Computed values

compound, system, theory, remark, "IR intensity gain per cell, expressed as a single line of equal peak height [km/mol]"
H/Si(100)-(2×1) at 1 ML coverage (one H on each dimerized Si), "gain peak (mostly the Si-H stretch of SiH bonded to three Si) in the infrared difference spectrum (after less before, reacting groups only, field normal to the surface, 20 cm-1 line width) of the step Si-H* + MoO2Cl2 → Si-MoO2Cl* + HCl, cell covering 1.2 square nanometres", r2SCAN+rVV10, "not checked against measurements; this method's intensities are noisy on Si and Ge, and weak ones by twofold or more; the product may have lower forms", 8.0